Calculated properties

Q: What does HSE06 ΔSCF on r²SCAN geometries give for C replacing O complexed with N replacing O in alpha-quartz SiO$_{2}$ (charge +1, atom: C with 1 N at 1.33 Å and 2 Si at 1.94 to 1.96 Å, part of the defect) (remark: such values missed their lab check)?
A: The C 1s BE shift referenced to the carbon-on-silicon defect with charge 0 is -4.45 eV.

Q: What does PBEsol ΔSCF on r²SCAN+rVV10 geometries give for a C atom (in C3H9Si; bonded to 3 H and Si) of reacted SiMe3Cl (split into C3H9Si (on Ru) and Cl (on Ru)) on pristine Ru(0001) (adsorbed at a surface density of 0.99 × 10¹⁴ per cm²) (remark: not checked against measurements; other products may be lower)?
A: The ΔBE(C 1s) vs. C bonded to 3 H and Si in Me3SiCl(g) after adding Φ of the adsorbate-free surface is -1.47 eV.